Simulation summary

PBEsol run on TiTaSi4 (space group C2/m), (110) surface, 3.4 Å film finished: mean nearest-neighbor separation = 2.439 angstrom, film thickness measured between the outermost atomic centers = 2.603 angstrom, minimum distance between any two atoms = 2.378 angstrom
PBEsol run on (11-20)-oriented Ga2AlPAs2 surface (space group #156), 7.9 Å film finished: mean nearest-neighbor separation = 2.385 angstrom, film thickness measured between the outermost atomic centers = 6.552 angstrom, minimum distance between any two atoms = 2.320 angstrom
PBEsol run on α-quartz GeO2 (remark: doubtful) finished: mean nearest-neighbor separation = 1.752 angstrom, average distance d_avg from Ge to the 4 nearest atoms = 1.755 angstrom
PBEsol run on (100)-oriented HfVO4 surface (space group #113), 9.3 Å film finished: mean nearest-neighbor separation = 1.879 angstrom, film thickness measured between the outermost atomic centers = 9.028 angstrom, minimum distance between any two atoms = 1.739 angstrom